Crystal  Symmetry  System  Theory  Remark  Result
tetragonal ordered Mg0.5Hg0.5S  I-42d, No. 122  Br_S center, substituted fraction x = 1/16  HSE06  doubtful: it includes the strain energy of another functional's geometry  substitutional energy 0.80 eV
(100) monoclinic In5GaAs2Sb4 surface  C2, No. 5  film thickness 13.4 Å  HISS  -  calculated E_gap 0.94 eV
tetragonal YScAs  P4/nmm, No. 129  -  PBEsol  -  E_f -1.11 eV/atom
Rh2PtNi  P4/mmm  Ir substituting for Pt, 1 in 8  PBEsol+DMFT  -  highest long-lived on-site d-electron moment in the paramagnetic (PM) phase 0.355 μ_B; max. instantaneous d moment 1.282 μ_B
tetragonal Si3Ge2Sn  I-4m2, No. 119  V_Sn (q = 0) center, 30-atom supercell, referenced to the pure elements  HSE06  doubtful: it includes the strain energy of another functional's geometry  formation energy E_f 1.66 eV
hexagonal ordered InSe0.75S0.25  P63mc, No. 186  -  B3LYP  -  calculated largest energy gap near the Fermi level 1.506 eV; calculated energy gap between occupied and unoccupied states 1.506 eV
orthorhombic Sn2GeSi9  Pmm2, No. 25  Al_Si center (site 4 of 9), substituted fraction x = 1/36  HSE06  doubtful: it includes the strain energy of another functional's geometry  substitutional energy 0.77 eV
(111) cubic uranium dinitride surface  Fm-3m, No. 225  film thickness 15.1 Å  HSE06  -  surface energy per unit area 1.09 J m⁻²